First-principles data

- tetragonal Co3Fe2 [#139], Fe(Co)× defect (14-fold site), 25-atom supercell: DFT (PBE) mean outward shift of the defect site's first shell of neighbours 0.001 Å, largest shift of a host atom 0.019 Å
- hexagonal titanium monosulfide (TiS) [#187], (11-20) surface, t_film = 11.4 Å: SevenNet-l3i5 (machine-learned potential) surface energy 1.35 J/m²
- hexagonal CaGa2 (10-10) [#194], t_film = 11.5 Å: DFT-LDA (remark: doubtful: the cells may differ in a second way, such as a distortion that only some of them made, so their differences needn't come from the stated change) density of states within about 0.2 eV of the Fermi level 0.650 states/eV per atom
- orthorhombic CoRh (010) [#38], t_film = 7.4 Å: DFT (PBE) work function 4.84 eV
- monoclinic GeO8SiSn2 [#5], Sb(Sn) defect, 1-in-4 replacement: PBE+D3(BJ) net spin moment of the cell 1 μB, largest spin moment on one atom 0.202 μB
- rhombohedral Au4Cu (10-11) [#166], t_film = 5.0 Å: DFT (PBEsol) work function 5.33 eV
- rhombohedral GeSi3Sn [#160], Al(Si) defect (site 2 of 6), 1-in-18 replacement: rev-vdW-DF2 (remark: doubtful: it includes the strain energy of another functional's geometry) substitution energy 0.07 eV
- monoclinic selenium monosulfide (SeS) [#3], Vac(S)× defect (next to 2 Se), 24-atom host supercell, Se-rich regime: MACE-MPA-0+D3(BJ) (machine-learned potential) (remark: doubtful: it relaxed to a cell whose proportions differ from the given one's by over 8%) formation energy 0.69 eV
- cubic Ag4BrCl3 [#221]: DFT (PBEsol) volume 21.0 Å³ per atom
- 211 MAX phase AlCTi2 (10-10), t_film = 13.3 Å: DFT (PBE) density of states within about 0.2 eV of the Fermi level 0.591 states/eV per atom
- parascandolaite (potassium magnesium fluoride), Cu(Mg) defect, x_Cu = 12.5%: DFT (PBE) net spin moment of the cell 1 μB, largest spin moment on one atom 0.763 μB
- monoclinic Al6As7Ga2P [#8]: MACE-MPA-0 (machine-learned potential) volume 23.1 Å³ per atom